Computed values

## trigonal SrIrRhS6 (P312)
MACE-MPA-0 (machine-learned potential) results
average volume per atom: 20.9 Å³ per atom

## rhombohedral VWCN (R-3m)
PBEsol+DMFT results
largest lasting magnetic moment of any d shell in the paramagnetic regime: 0.212 μB
max. instantaneous d moment: 1.744 μB
quasi-particle mass in units of the bare band mass: 1.220

## cubic VWNbRu (F-43m)
LDA results
remark: without LO-TO splitting
maximum zone-center phonon frequency (no LO-TO splitting): 247 cm-1

## tetragonal Bi2O2Se (I4/mmm), P = 5 GPa
mBEEF results
computed band gap: 0.91 eV

## orthorhombic CaAl2Se3S (Ccc2)
PBEsol results
average electronic part of the relative permittivity: 5.992
zero-frequency electronic refractive index (directional average): 2.448

## Mg2Sn3 (R-3m)
PBEsol results
heat of formation: -0.10 eV per atom

## tetragonal BeCu2Br4 (I-42m)
SCAN results
computed band gap: 2.24 eV

## LaYSc2Sb2 (Imma)
rSCAN results
remark: doubtful: it includes the strain energy of another functional's geometry
formation energy referenced to the P4/nmm phases of YScSb and LaScSb: 17.75 meV per atom

## monoclinic CdThBr6 (C2/m)
PET-MAD-S 1.6+D3(BJ) (machine-learned potential) results
heat of formation: -1.79 eV per atom

## K2GeCl6 (I4/m), +1.5% shear strain between [100] and [001]
evGW@r2SCAN results
computed band gap: 5.68 eV

## rhombohedral ordered Ge0.5Si3.5C (R3m), P = 2 GPa
MACE-MPA-0 (machine-learned potential) results
remark: without LO-TO splitting
maximum zone-center phonon frequency (no LO-TO splitting): 641 cm-1

## orthorhombic HfZr2Ti3Nb3Pd3 (Cmm2)
optB86b-vdW results
remark: doubtful: it includes the strain energy of another functional's geometry
formation energy referenced to the P4mm phases of HfTiNbPd and ZrTiNbPd: 0.314 meV per atom